DFT results

Crystal  Case  Functional  Hirshfeld charge on the B atom [e]  Hirshfeld charge on each methyl ligand [e]  Hirshfeld charge on the tert-butyl ligand [e]
gaseous BMe2(tBu)  name: (tert-butyl)dimethylborane  ωB97X-D3(BJ)  0.19  -0.07  -0.06